First-principles data

alpha-Al2O3 (R-3c), Ir on Al's site, charge +2, spin 1, about C1 symmetry, nucleus: Al with 6 O at 1.79 to 2.12 Å, 2.89 Å from the atom with the most spin by r²SCAN on HSE06 geometries => quadrupole coupling constant C<sub>Q</sub>(²⁷Al) -3.88 MHz, net unpaired spin inside the atomic Voronoi polyhedron 0.004 electrons
wurtzite AlN (P63mc), Mg on Al's site next to Mg on Al's site, charge 0, spin 1, about Cs symmetry, nucleus: Al with 4 N at 1.87 to 1.91 Å, 2.93 Å from the atom with the most spin by PBEsol on HSE06 geometries => quadrupole coupling constant C<sub>Q</sub>(²⁷Al) 4.29 MHz, net unpaired spin inside the atomic Voronoi polyhedron 0.001 electrons